DFT results

Compound & Space group & Functional & Remark & Mean electron effective mass [electron masses] \\
\hline
NbAlO4 & P-4m2, No. 115 & PBEsol & doubtful & 0.67 \\